Within GGA-PBEsol, tetragonal CHf4N2 in I-4m2 (-0.8% biaxial strain in the (100) plane) is found to have a cell parameter along the c axis of 9.032 Å, a density of 13.62 g/cm³, an average distance from each atom to its closest neighbor of 2.207 Å, a minimum first-shell distance around N of 2.159 Å, a maximum first-shell N–neighbour separation r_max of 2.275 Å and a lattice strain Δd/d0 of the (100) planes of 0.728 %.
Within GGA-PBE, tetragonal Al2CuIr in P4/mmm (-1% biaxial strain in the (100) plane) is found to have a cell parameter along the c axis of 5.971 Å, a density of 9.579 g/cm³, an average distance from each atom to its closest neighbor of 2.587 Å, a minimum first-shell distance around Ir of 2.607 Å, a maximum first-shell Ir–neighbour separation r_max of 2.607 Å and a lattice strain Δd/d0 of the (100) planes of 1.144 %.
Within GGA-PBEsol, hexagonal HfMoN2 in P-6m2 (+0.8% biaxial strain in the (10-10) plane) is found to have a cell parameter along the c axis of 5.812 Å, a density of 11.61 g/cm³, an average distance from each atom to its closest neighbor of 2.190 Å, a minimum first-shell distance around Mo of 2.154 Å, a maximum first-shell Mo–neighbour separation r_max of 2.164 Å and a lattice strain Δd/d0 of the (10-10) planes of -0.535 %.
InSb2AlN4 in P3m1 was studied in GGA-PBE (remark: doubtful), where its cell parameter along the c axis equals 13.21 Å and its avg. NN distance at the Sb site (4 neighbors) equals 2.372 Å.
tetragonal CoCuTi2 in P4/mmm (+1% biaxial strain in the (100) plane) was studied in GGA-PBEsol, where its cell parameter along the c axis equals 6.286 Å, its density equals 6.789 g/cm³, its average distance from each atom to its closest neighbor equals 2.568 Å, its minimum first-shell distance around Cu equals 2.642 Å, its maximum first-shell Cu–neighbour separation r_max equals 3.143 Å and its lattice strain Δd/d0 of the (100) planes equals -1.580 %.
Within GGA-PBE, tetragonal Al2LaO6Y in I-42m (+1.6% uniaxial strain along [100]) is found to have a cell parameter along the c axis of 7.561 Å, a density of 5.785 g/cm³, an average distance from each atom to its closest neighbor of 2.011 Å, a minimum first-shell distance around Y of 2.350 Å, a maximum first-shell Y–neighbour separation r_max of 2.350 Å and a mean transverse normal strain of -0.337 %.
Experiment gives unstrained KS2Y (α-NaFeO2 type, R-3m) a = 4.022, c = 21.85 Å. Within GGA-PBE, rhombohedral KS2Y in R-3m (+1.5% uniaxial strain along [1-100]) is found to have a cell parameter along the c axis of 22.02 Å, a density of 3.023 g/cm³, an average distance from each atom to its closest neighbor of 2.881 Å, a minimum first-shell distance around K of 3.214 Å, a maximum first-shell K–neighbour separation r_max of 3.225 Å and a mean transverse normal strain of -0.348 %.
Zr2GeSiO8 in I-4 (-1.5% biaxial strain in the (110) plane) was studied in GGA-PBE, where its cell parameter along the c axis equals 10.50 Å, its density equals 5.556 g/cm³, its average distance from each atom to its closest neighbor equals 1.793 Å, its minimum first-shell distance around Si equals 1.664 Å, its maximum first-shell Si–neighbour separation r_max equals 1.676 Å and its lattice strain Δd/d0 of the (110) planes equals 1.266 %.
Within GGA-PBE, MnCo in R-3m (-1% uniaxial strain along [11-20]) is found to have a cell parameter along the c axis of 12.13 Å, a density of 9.034 g/cm³, an average distance from each atom to its closest neighbor of 2.428 Å, a minimum first-shell distance around Co of 2.428 Å, a maximum first-shell Co–neighbour separation r_max of 2.466 Å and a mean transverse normal strain of 0.256 %.
Within GGA-PBEsol, hexagonal Mo3N4Ti in P-6m2 (-1.6% uniaxial strain along [11-20]) is found to have a cell parameter along the c axis of 11.27 Å, a density of 8.434 g/cm³, an average distance from each atom to its closest neighbor of 2.123 Å, a minimum first-shell distance around Mo of 2.110 Å, a maximum first-shell Mo–neighbour separation r_max of 2.216 Å and a mean transverse normal strain of 0.360 %.
Sr2SnTiO6 in I4/m (-1.5% biaxial strain in the (100) plane) was studied in GGA-PBEsol, where its cell parameter along the c axis equals 7.909 Å, its density equals 5.916 g/cm³, its average distance from each atom to its closest neighbor equals 2.074 Å, its minimum first-shell distance around Ti equals 1.927 Å, its maximum first-shell Ti–neighbour separation r_max equals 1.954 Å and its lattice strain Δd/d0 of the (100) planes equals 1.141 %.
In experiments on unstrained PTa (I41md), the density is 11.1 g/cm³. In experiments on unstrained PTa (NbAs type, I41md), a = 3.319, c = 11.341 Å. tetragonal PTa in I41md (-3% uniaxial strain along [100]) was studied in GGA-PBEsol, where its cell parameter along the c axis equals 11.40 Å, its density equals 11.46 g/cm³, its average distance from each atom to its closest neighbor equals 2.505 Å, its minimum first-shell distance around Ta equals 2.499 Å, its maximum first-shell Ta–neighbour separation r_max equals 2.519 Å and its mean transverse normal strain equals 1.060 %.
Within GGA-PBE, trigonal C3N3Nb4Zr2 in P3m1 (+1.2% biaxial strain in the (10-10) plane) is found to have a cell parameter along the c axis of 16.57 Å, a density of 7.546 g/cm³, an average distance from each atom to its closest neighbor of 2.226 Å, a minimum first-shell distance around Zr of 2.242 Å, a maximum first-shell Zr–neighbour separation r_max of 2.376 Å and a lattice strain Δd/d0 of the (10-10) planes of -0.693 %.
Within GGA-PBEsol, hexagonal HfN4Nb3 in P-6m2 (-0.75% biaxial strain in the (10-10) plane) is found to have a cell parameter along the c axis of 10.91 Å, a density of 10.13 g/cm³, an average distance from each atom to its closest neighbor of 2.184 Å, a minimum first-shell distance around Hf of 2.221 Å, a maximum first-shell Hf–neighbour separation r_max of 2.227 Å and a lattice strain Δd/d0 of the (10-10) planes of 0.440 %.
Within r2SCAN meta-GGA, tetragonal Ca2O8TeW in I-4 (-1% biaxial strain in the (100) plane) is found to have a cell parameter along the c axis of 11.25 Å, a density of 5.548 g/cm³, an average distance from each atom to its closest neighbor of 1.916 Å, a minimum first-shell distance around O of 1.797 Å, a maximum first-shell O–neighbour separation r_max of 1.830 Å and a lattice strain Δd/d0 of the (100) planes of 0.971 %.
trigonal Ga2Ge2Te5 in P-3m1 (+2.4% biaxial strain in the (0001) plane) was studied in rev-vdW-DF2 (remark: doubtful), where its cell parameter along the c axis equals 16.07 Å, its minimum first-shell distance around Te equals 2.782 Å, its maximum first-shell Te–neighbour separation r_max equals 3.111 Å and its lattice strain Δd/d0 of the (0001) planes equals -3.316 %.